First-principles data

When CrMo2O8 in C2/m is calculated with r²SCAN+U, the density is 3.89 g/cm³.